DFT results

Rb2K2Mg4BiSb3 in I4mm was studied in PBEsol, where its transverse speed of sound in a polycrystal equals 1.893 km/s and its elastic Debye temperature equals 195.2 K.

Within MACE-MPA-0 (machine-learned potential), triclinic Fe6Pd3PtNi4 in P1 is found to have a transverse speed of sound in a polycrystal of 2.537 km/s and an elastic Debye temperature of 360.9 K.

Within r2SCAN, monoclinic Ti4CoNiAl5 in Pm is found to have a transverse speed of sound in a polycrystal of 4.252 km/s and an elastic Debye temperature of 565.5 K.

monoclinic ordered Zn0.5Hg0.5S0.5Se0.5 in Cc was studied in PBEsol, where its transverse speed of sound in a polycrystal equals 1.834 km/s and its elastic Debye temperature equals 213.6 K.